Computed values

monoclinic W2Mo2SeTe7 (No. 6) | LDA (remark: doubtful: it includes the strain energy of another functional's geometry) | ΔEf -0.19 eV atom⁻¹
trigonal AlWN2 (No. 164) | vdW-DF-C09 | ΔEf -1.01 eV atom⁻¹
SnGe (F-43m) | GGA-PBE | ΔEf 0.03 eV atom⁻¹
In2PSb (P3m1) | r²SCAN | ΔEf -0.24 eV atom⁻¹